{"formula": "ZrO₂ in the tetragonal P42/nmc structure with Ga replacing 12.5% of the cations, charge-balanced by vacancies on 3.12% of the O sites", "case": "polar-phase (111) in-plane lattice, ε_∥ = +2%, this phase in its lowest-energy epitaxial orientation, single quasirandom Zr₂₈Ga₄O₆₂ supercell", "xc": "HSE06 on r2SCAN+rVV10 geometries", "remark": "not checked against measurements; the polar phase is strongly distorted; the tetragonal cell is distorted, and is tetragonal only on average", "highest filled level relative to the polar Pca21 film's (aligned at the anions) [eV]": -0.03, "lowest empty level relative to the polar Pca21 film's (aligned at the anions) [eV]": 0.29}
{"formula": "the reactant complex of the gas-phase protolysis SiCl2(OH)2 + H2O → SiCl(OH)3 + HCl", "case": "singlet", "xc": "ωB97X-D3(BJ)", "entropy at 298 K and 1 bar relative to the separated reactants [J/(mol K)]": -130.3, "total Hirshfeld charge on the first reactant's atoms [e]": -0.07}
{"formula": "rutile tin dioxide", "sg": "P4₂/mnm", "case": "substitutional Co impurity at the Sn site (Co_Sn), charge -1, spin 2, about D2h symmetry, nucleus: Co with 6 O at 2.01 to 2.04 Å, part of the defect and with the most spin", "xc": "r2SCAN on HSE06 geometries", "remark": "not checked against measurements", "quadrupole coupling eQVzz/h of ⁵⁹Co [MHz]": 192}
{"formula": "hafnia", "sg": "Pca2₁", "case": "complex of an O monovacancy and a substitutional C impurity at the O site (V_O–C_O), charge +3, spin 1/2, on the O site with 3 Hf at a mean 2.10 Å and the O site with 4 Hf at a mean 2.18 Å, about C1 symmetry, nucleus: Hf with 6 O at 2.02 to 2.18 Å, 2.99 Å from the atom with the most spin", "xc": "HSE06", "remark": "the electron may be partly the host's own; the isotropic part lacks core polarization", "isotropic ¹⁷⁷Hf hyperfine coupling a [MHz]": 11.8, "axial ¹⁷⁷Hf hyperfine coupling b (A∥ = a + 2b) [MHz]": 2.58}
{"formula": "Ce(C₅H₇O₂)(OH)(H₂O)₆²⁺ (aq)", "case": "tricapped trigonal prismatic, singlet, ligand bound by 2 carbonyl O; ligand, in any protonation state: acetylacetonate", "xc": "B3LYP-D4/C-PCM with 12 explicit outer waters", "mean bond length from Ce to the ligand's carbonyl O [Å]": 2.352, "mean bond length from Ce to hydroxide [Å]": 2.154, "mean bond length from Ce to water [Å]": 2.583, "number of hydrogen bonds donated to the outer waters": 12, "number of hydrogen bonds accepted from the outer waters": 7}
{"formula": "the product complex of the gas-phase ligand exchange Mo(CH3)Cl3 + Al(CH3)3 → Mo(CH3)2Cl2 + Al(CH3)2Cl", "case": "triplet", "xc": "r2SCAN-D4//ωB97X-D3(BJ)", "remark": "not checked against measurements", "enthalpy at 298 K relative to the separated reactants [kJ/mol]": -130.1}
{"formula": "amorphous In-Ga-O with In:Ga = 1:1", "case": "O atom (bonded to 3 In; to 3 In and 1 Ga without the defect; 2.96 Å from the defect) at an O vacancy holding one H (charge -1; as H on metal; the missing O was bonded to 4 In; nearest metals In at 2.0 Å, In at 2.1 Å, In at 2.3 Å, In at 2.4 Å and In at 3.8 Å)", "xc": "r2SCAN", "remark": "such values missed their lab check; a learned potential made the glass; it may ionize in a larger cell; metals trap two of the electrons, and in HSE06 such forms are almost never as stable as charge +1", "quadrupole coupling C_Q of ¹⁷O [MHz]": 1.98, "field-gradient asymmetry η": 0.63}
{"formula": "magnesium oxide", "sg": "Fm-3m", "case": "complex of a Mg monovacancy and a substitutional N impurity at the O site (V_Mg–N_O), defect charge +1, total spin 1, approximate point group Cs", "xc": "PBEsol on HSE06 geometries", "net spin on all the Mg atoms [electrons]": 0.09, "net spin on all the N atoms [electrons]": 1.28, "net spin on all the O atoms [electrons]": 0.62}
{"formula": "zinc-blende gallium phosphide", "sg": "F-43m", "case": "complex of a Ga monovacancy and a substitutional Si impurity at the Ga site (V_Ga–Si_Ga), lowest formation energy configuration for each q", "xc": "r2SCAN", "remark": "the spin is unsure; not checked against measurements", "transition level above valence band (0/-1) [eV]": 0.40, "pressure coefficient of the transition level's height above the valence band (0/-1) [meV/GPa]": -13, "pressure coefficient of the transition level's depth below the conduction band (0/-1) [meV/GPa]": -6}
{"formula": "TaSi2", "sg": "P6222", "case": "free-standing 1.13 nm thick (10-11) film, 29 atomic layers, both faces Si-terminated and cut 0.67 Å above the next Si layer", "xc": "r2SCAN", "density of states at the Fermi level [states/(eV atom)]": 0.438}
{"formula": "triniobium aluminide", "sg": "Pm-3n", "case": "freestanding NW (wire axis ∥ [110], D = 0.92 nm), 28-atom Al₇Nb₂₁ repeat unit, axial transport at 300 K, atomic-sphere projection", "xc": "r2SCAN", "remark": "magnetic here, unlike the bulk, perhaps spuriously; functionals differ widely on its moments", "share of the ballistic conductance (on the undercoordinated atoms) [%]": 89.0}
{"formula": "reaction SiH3CH3* → CH3* + SiH3* on Si-terminated C54-TiSi2(111) precovered with 10.3 CH3 per nm²", "case": "slab area 1.36 × 10⁻¹⁴ cm² per cell", "xc": "rev-vdW-DF2", "remark": "this method missed its lab check on clean surfaces' barriers; the layer has a lower arrangement that the search missed; the surface itself rearranges; counts from the reactant's rearranged layer; may include a further rebuilding of the surface; the barrier may be too low, as DFT didn't follow the whole path", "energy of the transition state relative to the gas-phase reactant [eV]": 2.75}